Simulation summary

DFT (r2SCAN) run on Mo3Si (trimolybdenum silicide) in Pm-3n, sulfur trapped by the molybdenum vacancy, S coordinated by 6 Mo and 3 Si (remark: rough, from a coarse k-mesh) finished: relaxation volume = 0.6 Å³
PBEsol at r2SCAN's lattice run on zinc blende indium phosphide in F-43m, pair made of a N dopant on a P site and a P antisite on the In site, charge state 0, C_3v symmetry (remark: further local modes may be missing) finished: mean distance from N to 3 In neighbours (for the defect's N, 64-site cell, one k-point) = 2.124 Å, mean distance from P to 3 P neighbours (for the defect's P, 64-site cell, one k-point) = 2.292 Å
HISS run on c-silicon, pair made of As on a lattice site and a Si self-interstitial, total spin moment of 1 μB in the 0 charge state and 0 μB in the -1 charge state (remark: it has rearranged away from the named sites; such values missed their lab check) finished: vertical emission energy if radiative (electron capture at charge 0) = 0.27 eV, vertical photoionization energy (electron release from charge -1) = 0.55 eV, vertical emission energy if radiative (hole capture at charge -1) = 0.86 eV, vertical photoionization energy (hole release from charge 0) = 1.15 eV
DFT (PBEsol) run on interstitial B at the Σ5 (210)[001] symmetric tilt grain boundary in CsCl-type NiAl, 1 B atom per 0.37 nm² of GB, loaded normal to the GB at 0 K, lateral dimensions fixed, 88-site bicrystal, minimum width 5.7 Å, GB spacing 14 Å, strain relative to the clean bicrystal length, tension positive (remark: not fully relaxed) finished: normal stress (at 15.75% strain) = 13.9 GPa, normal stress (at 16.5% strain) = 13.5 GPa, normal stress (at 18% strain) = 11.9 GPa, normal stress (at 21% strain) = 12.2 GPa, normal stress (at 24% strain) = 11.1 GPa
r2SCAN+rVV10 run on clean (111) surface of palladium, C atom (in C2H5; bonded to 3 H and C; one of 2 alike) of reacted AlEt3 (split into C2H5Al (on Pd) and 2 × C2H5 (on Pd)), at a coverage of 0.95/nm² (remark: other products may be lower) finished: shortest bond length C-H = 1.09 Å, longest bond length C-H = 1.10 Å, bond length C-C = 1.51 Å, height above the adsorbate-free surface's top heavy atom = 2.8 Å
r2SCAN+rVV10 run on MnCl2(10-14), top Mn atom (originally bonded to 5 Cl) carrying 2 THF, 1.58 nm² cell (remark: a state may be metastable) finished: Bader charge of the Mn atom = 1.49 e, total Bader charge of the ligands = 0.05 e, outward displacement of the Mn atom = 0.79 Å, length of the Mn atom's shortest bond to the surface = 2.46 Å, number of the Mn atom's remaining bonds to the surface = 3
harmonic transition-state theory on r2SCAN+rVV10//rev-vdW-DF2 run on elementary step CHC* + O* → C2* + OH* on Rh(100) (remark: the same calculation in rev-vdW-DF2 missed its lab check on barriers) finished: log10 of the forward rate constant in s⁻¹ (200 °C, per site at unit coverages) = -0.1, log10 of the forward rate constant in s⁻¹ (300 °C, per site at unit coverages) = 2.1, log10 of the forward rate constant in s⁻¹ (400 °C, per site at unit coverages) = 3.6, log10 of the backward rate constant in s⁻¹ (300 °C, per site at unit coverages) = 8.7
r2SCAN+rVV10 run on polar orthorhombic (Pca21) ZrO2 with Gd on 12.5% of the cation sites and compensating vacancies on 3.12% of the O sites, (001) film, in-plane biaxial strain 0%, a single quasi-random Zr28Gd4O62 configuration (remark: a more distorted form of the stress-free polar phase is lower) finished: mean bond length of O = 2.150 Å
ωB97X-D3(BJ) run on gaseous Fe(CO)4(PF3)⁻, doublet, anion of: tetracarbonyl(trifluorophosphine)iron (remark: the ion is at best metastable) finished: highest Hirshfeld spin population on one carbonyl ligand = 0.51, Hirshfeld spin population on the trifluorophosphine ligand = 0.02
transition-state theory on rev-vdW-DF2//r2SCAN+rVV10 run on Ge(110) surface with each topmost Ge atom bonded to one H atom, etch step (*Ge)(*GeH)2GeF + HF(g) → (*GeH)2GeF2 + *GeH (HF breaking the Ge-Ge back bond), 1.36 nm² supercell (remark: r2SCAN+rVV10 missed its lab check on barriers) finished: log10 of the rate of crossing the barrier in s⁻¹ (from the gas at 1 Torr, per free site, 25 °C) = -17.4, log10 of the rate of crossing the barrier in s⁻¹ (from the gas at 1 Torr, per free site, 250 °C) = -8.5, log10 of the rate of crossing the barrier in s⁻¹ (from the gas at 1 Torr, per free site, 600 °C) = -3.8, log10 of the rate constant of crossing the barrier in s⁻¹ (from the adsorbed state, 25 °C) = -13.7, log10 of the rate constant of crossing the barrier in s⁻¹ (from the adsorbed state, 250 °C) = -2.4, log10 of the rate constant of crossing the barrier in s⁻¹ (from the adsorbed state, 600 °C) = 3.6
PW6B95-D3(BJ)//ωB97X-D3(BJ) run on vapor-phase abstraction reaction of Al(CH3)2Cl with oxygen atoms producing Al(CH2)(CH3)Cl and OH (remark: the same calculation in ωB97M-V missed its lab check on activation energies; the saddle lies below the separated products) finished: activation enthalpy at 298 K (from separated reactants, triplet path) = -108.4 kJ/mol
DFT (r2SCAN) run on Ta4N3 in I4/mmm finished: formation energy = -1.03 eV/atom
PBEsol on HSE06+D3(BJ) geometries run on single-layer WSe2 with an amorphous HfO2 overlayer, O vacancy with added H (charge +1; 1.9 Å into the amorphous HfO2 from the interface; nearest its centre are H at 0.0 Å, Hf at 2.2 Å and Hf at 2.2 Å) in a stack (remark: atoms' shifts narrowly missed their lab check; one small model of the interface) finished: initial-state O 1s binding-energy shift caused by the defect (one atom 3.9 Å from the defect's centre, the higher in value of 2 sorts there) = 0.55 eV, initial-state O 1s binding-energy shift caused by the defect (one atom 4.1 Å from the defect's centre) = 0.31 eV, initial-state Se 3d binding-energy shift caused by the defect (one atom 4.2 Å from the defect's centre) = 0.12 eV
G0W0@ωB97X-D3(BJ)//ωB97X-D3(BJ) run on gaseous Cr(acac)3, name: tris(acetylacetonato)chromium (remark: not checked against measurements) finished: binding energy of occupied level 31 (counted from the highest, with levels of like energy grouped) = 23.7 eV, binding energy of occupied level 32 (counted from the highest, with levels of like energy grouped) = 24.3 eV, binding energy of occupied level 33 (counted from the highest, with levels of like energy grouped) = 31.1 eV
LAK on r2SCAN geometries run on amorphous oxide with a metal composition of In:Ga:Zn = 1:1:2, O atom (bonded to 1 In, 1 Ga and 1 Zn; 3.72 Å from the defect) at an O vacancy (charge 0; the missing O was bonded to 2 In and 1 Ga; nearest metals Ga at 1.5 Å, In at 1.7 Å, In at 2.2 Å, Ga at 3.3 Å and Ga at 3.5 Å) (remark: such values missed their lab check; a learned potential made the glass) finished: quadrupole coupling C_Q of ¹⁷O = 3.64 MHz
DFT (r2SCAN) run on amorphous In-Ga oxide (In:Ga = 2:1), O atom (bonded to 3 In and 1 Ga; 3.09 Å from the defect) at an O vacancy (charge 0; the missing O was bonded to 2 In and 1 Ga; nearest metals In at 1.6 Å, Ga at 1.7 Å, In at 2.6 Å, In at 3.3 Å and In at 3.6 Å) (remark: such values missed their lab check; a learned potential made the glass; the sign means little, as η is near 1) finished: quadrupole coupling C_Q of ¹⁷O = 2.21 MHz, field-gradient asymmetry η = 0.98
r2SCAN molecular dynamics run on fluorinated monoclinic HfO2(001), with 7.6 bridging F per nm², then modified (added HF: 0.9 per nm²), recoil ejection of F from the surface, kick along the outward normal to the F atom, which has 1 F-Hf bond to the surface and is outermost, 1.06 nm² cell at 0 K (remark: not checked against measurements) finished: outward kinetic energy left to the F once it has escaped (estimated after a recoil of 8.604 eV) = 0.59 eV, outward kinetic energy left to the F once it has escaped (estimated after a recoil of 10.45 eV) = 2.42 eV
LAK on r2SCAN geometries run on amorphous In-Zn oxide (In:Zn = 1:2), O atom (bonded to 2 In and 2 Zn; 3.55 Å from the defect) at an O vacancy (charge +2; the missing O was bonded to 2 In and 2 Zn; nearest metals In at 2.4 Å, In at 2.4 Å, Zn at 2.5 Å, Zn at 2.5 Å and Zn at 2.8 Å) (remark: such values missed their lab check; a learned potential made the glass; includes a lasting rearrangement of the glass) finished: quadrupole coupling C_Q of ¹⁷O = -2.22 MHz
r2SCAN with HSE06 band edges run on ordered Ga0.875Al0.125As in F-43m, C interstitial defect, ordered alloy, chemical potentials referenced to the elemental phases (remark: a lower state may be missing; not checked against measurements) finished: formation energy with Fermi level in mid gap = 4.62 eV, most stable charge with Fermi level in mid gap = 0.00 e
transition-state theory on r2SCAN+rVV10 run on densified amorphous SiO2, reaction Si-O + H2 → Si-H + H-O of one molecule with one Si-O bond, at one 1.65 Å bond picked for a low transition state, with the attacked Si bonded to 4 O, and the leaving O to 2 Si at an angle of 123° to the bond (remark: not checked against measurements; the glass is a bond-switching model; no tunnelling or back reaction) finished: log10 of the prefactor in s⁻¹ (including the zero-point term, 900 °C) = 11.0
RPBE//rev-vdW-DF2 run on atomic O on Cp-precovered Ir(211) (1.6 Cp/nm²), 1.82 nm² surface supercell (remark: the same calculation in rev-vdW-DF2 missed its lab check on clean surfaces) finished: formation energy (against H2O(g) and H2(g)) = 0.11 eV
HISS run on HfZrO4 in Pc, Sc on Hf's site next to a vacancy of O, on the O site with 2 Hf + 2 Zr neighbours at a mean 2.19 Å, net spin 0 μB at charge -1 and 1 μB at charge -2 (remark: the pair isn't bound at some charges; the host also self-traps holes; such values missed their lab check) finished: emission width at 0 K (hole capture at charge -2) = 0.51 eV
r2SCAN+rVV10 run on β-phase Si3N4 (10-10) surface with areal densities of 4.5 NH2/nm² and 4.5 NH/nm², gain peak (mostly the symmetric C-H stretch of CH3 bonded to N) in the infrared difference spectrum (after less before, reacting groups only, field normal to the surface, 20 cm-1 line width) of the step N-H* + Hf(NMe2)4 → N-Hf(NMe2)3* + HNMe2, 1.3 nm² supercell (remark: not checked against measurements; the product may have lower forms) finished: infrared intensity gained (per cell, as that of one line of the same height) = 180 km/mol
TASK run on N vacancy near the interface of SiO2 on Si3N4 (model 2), 4.9 Å deep in the a-Si3N4 layer measured from interface 2, bonded to 3 Si (remark: one site in one model; the same calculation in HSE06 missed its lab check) finished: transition level above valence band of amorphous Si3N4 (+1/-1) = 1.98 eV